[PET-MAD-S 1.6 (machine-learned potential)] Ba2BiN4V in No. 99: energy of formation = -0.58 eV per atom
[PET-OMAD-S (machine-learned potential)] GePbPt5 in No. 123: energy of formation = -0.22 eV per atom
[DFT-r2SCAN] anticotunnite Li2O: energy of formation = -1.96 eV per atom [experimental value: Li2O (anti-fluorite, Fm-3m): formation enthalpy -142.6 kcal/mol, or -2.061 eV/atom (298 K)]
[MS2] As2Nb in No. 12 (remark: doubtful: it includes the strain energy of another functional's geometry): energy of formation = -0.63 eV per atom
[N12] As8Hf3Sc5 in No. 166 (remark: doubtful: it includes the strain energy of another functional's geometry): energy of formation = -1.17 eV per atom
[DFT-HSE06] GeHf2O8Ti in No. 65 (remark: doubtful: it includes the strain energy of another functional's geometry): energy of formation = -3.04 eV per atom
[GAM] NaScTe2 in No. 166: energy of formation = -0.81 eV per atom
[r2SCAN+D3(BJ)] HfO4Pt in No. 12: energy of formation = -2.05 eV per atom
[WC] ScPtNiGa in P63mc (remark: doubtful: it includes the strain energy of another functional's geometry): energy of formation = -0.83 eV per atom
[DFT (LDA)] H4K2Mg in No. 139: energy of formation = -0.40 eV per atom
[LAK] La2BiO2 in I4/mmm (remark: doubtful: it includes the strain energy of another functional's geometry): energy of formation = -2.96 eV per atom
[DFT (LDA)] Ge2ReVZr2 in No. 115: energy of formation = -0.65 eV per atom
[DFT-PBEsol] GaMg3Pt4 in No. 123: energy of formation = -0.77 eV per atom
[RPA@r2SCAN] 1T-S2Ta in No. 164: energy of formation = -1.21 eV per atom [experimental value: S2Ta (phase not stated): formation enthalpy -354 kJ/mol (298.15 K)]
[DFT-r2SCAN] CoNb2Si3 in No. 65: energy of formation = -0.27 eV per atom
[DFT-PBEsol] ordered Ba0.25Ca0.75MgBiH in No. 107: energy of formation = -0.59 eV per atom
[BEEF-vdW] Ag3Ca2Ga in No. 166: energy of formation = -0.30 eV per atom
[r2SCAN+rVV10] Au3Hf5 in No. 123 (remark: doubtful: it includes the strain energy of another functional's geometry): energy of formation = -0.46 eV per atom
[r2SCAN+SOC] CuHf6SeTe in No. 174: energy of formation = -0.49 eV per atom
[MS2] Ag3NaTe4Ti in No. 215 (remark: doubtful: it includes the strain energy of another functional's geometry): energy of formation = -0.43 eV per atom
[DFT-PBEsol] PbS3Zr in No. 221: energy of formation = -0.92 eV per atom
[SCAN] BeCu2SnTe4 in No. 82 (remark: doubtful: it includes the strain energy of another functional's geometry): energy of formation = -0.20 eV per atom
[rVV10] MnCo2Ga3 in P4/mmm (remark: doubtful: it includes the strain energy of another functional's geometry): energy of formation = -0.16 eV per atom
[PET-MAD-S 1.6 (machine-learned potential)] Al3As2BP2 in No. 35: energy of formation = -0.41 eV per atom